First-principles data

r²SCAN gives substitutional nitrogen (N_O) with additional fluorine near the a-HfO2/a-In2O3 heterointerface (0.6 Å into the a-In2O3 from interface 1) (remark: one site in one model; shallow levels aren't counted; the defect moves or rebonds away from this site; a more oxidized form may be more stable; its depth differs with its charge) a charge state stable throughout the band gap of amorphous In2O3 of 4 e.